1. WP [P-6m2], -3% biaxial strain in the (0001) plane: PBEsol lowest ω$_{opt}$(Γ) (< 0 if imaginary) 409.6 cm-1
2. TaSbO$_{5}$ [I4mm]: r²SCAN lowest ω$_{opt}$(Γ) (< 0 if imaginary) -161.3 cm-1
3. wurtzite cuprous chloride [P6$_{3}$mc], uniaxial ε_[1$\bar{1}$00] = +2%, ε$_{⊥}$ = 0: GFN1-xTB (tight binding) lowest ω$_{opt}$(Γ) (< 0 if imaginary) 52.59 cm-1
4. B20 CoSi [P213], +1.5% biaxial strain in the (111) plane: GFN1-xTB (tight binding) lowest ω$_{opt}$(Γ) (< 0 if imaginary) 158.1 cm-1